r²SCAN run on SrCa2TeO6 (space group P21/c) finished: hole mass (normal to the ab plane) = 2.5 m_e, hole mass (along b) = 5.9 m_e, hole mass (along a) = 6.3 m_e
r²SCAN run on 15R-CSi finished: hole mass (in the ab plane) = 1.1 m_e, hole mass (along c) = 1.4 m_e [measured: CSi (4H, P63mc): hole mass = 0.66 m_e (in the basal plane); CSi (6H, P63mc): hole mass = 1.85 m_e (along c, 298 K)]
r²SCAN run on AuCuO4Y2 (space group No. 187) finished: hole mass (in the ab plane) = 2.4 m_e
r²SCAN run on Ba2KO6Pu (space group No. 14) finished: hole mass (at 9° from [10−1]) = 6.5 m_e, hole mass (at 26° from [101]) = 8.2 m_e, hole mass (along b) = 8.3 m_e
r²SCAN run on RbH4Cl (space group Pmmn) finished: hole mass (along b) = 1.8 m_e, hole mass (along a) = 8.7 m_e, hole mass (along c) = 13 m_e
r²SCAN run on Ag2O4TbTm (space group No. 164) finished: hole mass (in the ab plane) = 1.8 m_e, hole mass (along c) = 6.6 m_e
r2SCAN+rVV10 run on Br2FLa (space group No. 160) finished: hole mass (in the ab plane) = 2.6 m_e, hole mass (along c) = 0.54 m_e
r2SCAN+rVV10 run on C11H11BrO2 (space group No. 2) finished: hole mass (at 24° from [101]) = 14 m_e, hole mass (at 18° from [10−1]) = 19 m_e
r²SCAN run on HfNa6O5 (space group No. 107) finished: hole mass (in the ab plane) = 3.2 m_e, hole mass (along c) = 9.4 m_e
r2SCAN+U run on CuF6NiSr (space group No. 5) finished: hole mass (at 5° from [10−1]) = 17 m_e
r2SCAN+rVV10 run on B2Cl8CsNa (space group No. 147) finished: hole mass (in the ab plane) = 6.2 m_e, hole mass (along c) = 4.5 m_e
r2SCAN+rVV10 run on CsBr2 (space group I4/mmm) finished: hole mass (in the ab plane) = 8.2 m_e, hole mass (along c) = 0.37 m_e